Formula & Space group & Case & Theory & Remark & Result \\
\hline
ordered NbAs0.375P0.625 & Pmm2 & - & vdW-DF3-opt2 & - & density of states within about 0.4 eV of the Fermi level 0.295 states/eV per atom \\
Cr8Ru (110) & I4/mmm & 18.1 Å film & r2SCAN & - & work function 5.0 eV \\
K4AuCuP2 & C2/m & - & PBEsol & doubtful & hole mass (harmonic mean over directions) 1.730 m_e \\
In2AlP3 (110) & Cmc21 & 4.0 Å film & HSE06 & - & calculated band gap 2.9 eV \\
SrLa2Sn2 & P4/mbm & In-on-Sn substitution, 1 in 12 & PBEsol & - & density of states within about 0.4 eV of the Fermi level 0.809 states/eV per atom \\
YAgS2 & P-421m & neutral S vacancy, 32-atom cell, from the pure elements & HSE06 & doubtful: it includes the strain energy of another functional's geometry & defect formation energy 3.2 eV \\
MgCu2SiSe4 & Pmn21 & Au substituting for Cu, 1 in 8 & vdW-DF3-opt1 & - & calculated widest gap near the Fermi level 0.863 eV; calculated gap between filled and empty levels 0.863 eV \\
InSiTe3 & P-31m & - & optB88-vdW & - & calculated widest gap near the Fermi level 0.357 eV; calculated gap between filled and empty levels 0.357 eV \\
Ta4Cr2C3 & P3m1 & W-on-Ta substitution (site 4 of 4), 1 in 16 & AM05 & doubtful: it includes the strain energy of another functional's geometry & substitution energy 0.6 eV \\
Ti6BP2 & P-62m & (10-10) surface, 5.6 Å film & BLYP & doubtful: it includes the strain energy of another functional's geometry & surface energy 1.9 J/m2 \\
Sr2Ga3 & Cmcm & (001) surface, 8.6 Å film & r2SCAN+D3(BJ) & - & surface energy 1.0 J/m2 \\
NaCaYF6 & P3 & neutral F vacancy (next to 1 Ca, 8 F, 1 Na and 2 Y), 27-atom cell, from the pure elements & SevenNet-0 (machine-learned potential) & - & defect formation energy 6.2 eV \\
Y2I3 & C2/m & Zr substituting for Y (9-fold site), 1 in 12 & r2SCAN+D3(BJ) & - & substitution energy 1.3 eV \\
La4RhIn & C2/c & Hg substituting for In, 1 in 4 & PBEsol & - & substitution energy 0.0 eV \\
TiNb4 & I4/m & - & HSE06 & - & density of states within about 0.4 eV of the Fermi level 1.152 states/eV per atom \\
Sc5GaN6 (010) & C2/m & 14.1 Å film & HSEsol & - & calculated band gap 1.5 eV \\
PtIn6 & P4/mmm & neutral Pt vacancy, 28-atom cell & OFR2 & - & density of states within about 0.4 eV of the Fermi level 0.469 states/eV per atom \\
ordered In0.8Ga0.2As & R3m & - & PET-OMAD-S (machine-learned potential) & - & shear modulus (Hill average) 25.82 GPa; Young's modulus (Hill average) 66.73 GPa; elastic constant C11 92.70 GPa; elastic constant C12 34.99 GPa; elastic constant C13 30.96 GPa; elastic constant C33 102.3 GPa \\
ordered LiTe0.5S1.5 (010) & P21/c & 11.3 Å film & r2SCAN & - & work function 5.7 eV \\
ordered Hf2Ge0.5Si0.5 & I422 & - & PET-OMat-S (machine-learned potential) & - & elastic constant C44 108.5 GPa; Poisson's ratio (Hill average) 0.226; longitudinal speed of sound in a polycrystal 4.622 km/s; transverse speed of sound in a polycrystal 2.749 km/s; elastic Debye temperature 339.1 K \\
CaIr2SiGe & P4/nmm & - & SG4 & - & density of states within about 0.4 eV of the Fermi level 0.438 states/eV per atom \\
Mg2GaBiN4 & Pmc21 & - & PET-OMAD-S+D3(BJ) (machine-learned potential) & - & energy of formation -0.3 eV/atom \\
ordered Sn0.25Ge0.75 & Cmcm & neutral Sn vacancy, 32-atom cell & LDA & - & density of states within about 0.4 eV of the Fermi level 0.184 states/eV per atom \\
Sc2TeSe & P4/mmm & - & PBEsol & - & calculated band gap 0.0 eV \\